Computed values

At the r2SCAN+SOC level, Sn3Ga3Au2CuZr3 (P-1) (-3% biaxial (010) strain at constant perpendicular cell length) shows a theoretical band gap of 0.0 eV.
According to SG4, Ta2Zr2CN (P2/m) has an energy of formation of -0.9 eV per atom.
According to WC, TiCu3 (Pm-3m) has a net moment of 0.2 μB per atom.
At the r²SCAN level, hR24-WB3 (R-3m) shows a bulk modulus of 300 GPa.
According to GGA-PBEsol, the tantalum titanium carbide TaTiC (Cm) has a bulk modulus of 232 GPa.
At the HSE level, the sodium zinc phosphide NaZnP (P-6m2) shows a theoretical band gap of 1.2 eV.
At the r2SCAN+D3(BJ) level, Hf2Se4I3Br (P1) shows a density of 6.026 g/cm³, a mean distance to the nearest neighbour of 2.623 Å, a lattice constant a of 7.126 Å, a lattice constant b of 7.191 Å, a lattice constant c of 7.406 Å and a mean distance from I to its 2 nearest neighbours of 2.973 Å.
At the HSE level, the Pd-Ag-Au-Sn compound Pd3AgAuSn (Pm) shows a density of states within about 0.4 eV of the Fermi level of 0.244 states/eV per atom and an energy of mixing from Pd3Ag2Sn and Pd3Au2Sn in the Cmmm structure of -4.830 meV/atom.
According to PET-OMat-S (machine-learned potential), the La-Y-In-Al compound LaYInAl (Imm2) has a volume of 27 Å³ per atom.
At the r²SCAN level, NbTa2AsP2 (Amm2) (-3% strain along [001], no Poisson relaxation) shows a lowest optical phonon at the zone centre (negative if imaginary) of 140.2 cm⁻¹.
According to PET-MAD-S 1.6 (machine-learned potential), BaSrAuGe (R3m) (remark: without LO-TO splitting) has a top optical phonon of 161 cm⁻¹.
According to PBEsol+D3(BJ), CaZnAsF (P4/nmm) (remark: doubtful: it includes the strain energy of another functional's geometry) has an energy of formation of -1.9 eV per atom.